AM05 run on α-lithium aluminum oxide [R-3m, #166], aluminum-site lead, in-plane biaxial strain of -0.75%, (0001) orientation (pseudocubic {111}), 1-in-7 substitution finished: total spin moment per cell = 1 Bohr magnetons, highest spin moment of any atom = 0.154 Bohr magnetons
rev-vdW-DF2 run on germanium(IV) sulfide [C2/m, #12], germanium-site aluminum, 1 in every 12 substituted (remark: doubtful: the moment doesn't fit the electron count, so bands are partly filled on this k-mesh) finished: total spin moment per cell = 0.889 Bohr magnetons, highest spin moment of any atom = 0.090 Bohr magnetons
PBEsol run on cobalt fluoride [P42/mnm, #136], cobalt-site copper, -1.6% biaxial strain in the (001) plane, 1/8 doping finished: total spin moment per cell = 22 Bohr magnetons, highest spin moment of any atom = 2.596 Bohr magnetons
PBE run on Cd4SSeTe2 [R3m, #160], tellurium-site antimony (site 2 of 2), 1 in every 8 substituted (remark: doubtful: the moment doesn't fit the electron count, so bands are partly filled on this k-mesh) finished: total spin moment per cell = 0.627 Bohr magnetons, highest spin moment of any atom = 0.123 Bohr magnetons
WC run on SnBi2Te4, tellurium-site iodine (6-fold site) in a sheet, 6.25% I substitution (remark: doubtful) finished: total spin moment per cell = 0.001 Bohr magnetons, highest spin moment of any atom = 0.000 Bohr magnetons
PBEsol run on SrLa2S2Se2 [Cc], P substituting for S (site 1 of 2), 25% P (remark: doubtful: the moment doesn't fit the electron count, so bands are partly filled on this k-mesh) finished: total spin moment per cell = 0.500 Bohr magnetons, highest spin moment of any atom = 0.106 Bohr magnetons
PBE+D3(BJ) run on aluminum arsenide [I-4m2, #119], arsenic-site germanium, -1% biaxial strain in the (001) plane, 1/27 doping (remark: doubtful) finished: total spin moment per cell = 0.004 Bohr magnetons, highest spin moment of any atom = 0.001 Bohr magnetons
PBEsol run on Pb2CO3Br2 [P4/mbm, #127], bromine-site selenium (13-fold site), 1 in every 8 substituted (remark: doubtful) finished: total spin moment per cell = 1 Bohr magnetons
HSE06 run on InAl2N3 [P21, #4], indium-site tin, 1 in every 4 substituted (remark: doubtful) finished: total spin moment per cell = 0.500 Bohr magnetons, highest spin moment of any atom = 0.087 Bohr magnetons
LDA run on Hf2SnS6 [P-3m1, #164], neutral tin on the sulfur site (site 3 of 3), 36-atom simulation cell (remark: doubtful) finished: total spin moment per cell = 0.337 Bohr magnetons, highest spin moment of any atom = 0.067 Bohr magnetons
r2SCAN run on TiPI [P3m1, #156], phosphorus-site sulfur, 1 in every 9 substituted finished: total spin moment per cell = 1 Bohr magnetons, highest spin moment of any atom = 0.191 Bohr magnetons
PBEsol run on SnGeSi2O8 [C2, #5], germanium-site iron, 1 in every 4 substituted finished: total spin moment per cell = 4 Bohr magnetons, highest spin moment of any atom = 2.743 Bohr magnetons